Task: estimate the BEEF-vdW on rev-vdW-DF2 geometries result for an ordered monolayer of the sulfonic acid C12H26O3S (R-SO3H → RSO3* + ½ H2, R = dodecyl) on clean tantalum (110) surface (4.35 molecules/nm², 1 per cell) (remark: not checked against measurements).
Answer: monolayer formation energy per molecule from the uncoated substrate and the vapor (negative values favorable) -3.02 eV and work function of the surface without the monolayer 5.01 eV